Within HISS, Ba2PdNiSb2 in P-6m2 (under biaxial strain of +1.2% in the (0001) plane) is found to have a calculated band gap of 0.0 eV. Ag3In2 in C2/m was studied in PBEsol, where its formation energy equals 0.0 eV per atom.